Simulation summary

Calculations on zinc aluminum bismuth oxide (Zn2AlBiO6) (No. 146) with PBEsol yield a volume of 11 Å^3/atom.
With PBEsol, we obtain for ordered Mg0.75Zn0.25S0.75Te0.25 (No. 160) a static dielectric constant of 8.